DFT (LDA) run on In₂Al₅ [C2/m], (100)-oriented surface, film 8.9 angstroms in thickness (remark: doubtful) finished: near-Fermi-level density of states (DOS, window half-width ≈ 0.2 eV) = 0.423 states/eV per atom
MACE-MPA-0 (machine-learned potential) run on ordered Zr₀.₅Ti₀.₅O₂ [P2/c], (001)-oriented surface, film 10.2 angstroms in thickness finished: surface energy per unit area = 0.9 J m-2
DFT (LDA) run on BiSbSeTe₂ [R3m], sheet, 2 ML (remark: doubtful) finished: ionization energy = 5.2 eV
DFT-PBEsol run on VTaNbC₃ [P3m1], Hf-on-vanadium substitution, substitution level 1/4 finished: near-Fermi-level density of states (DOS, window half-width ≈ 0.4 eV) = 0.387 states/eV per atom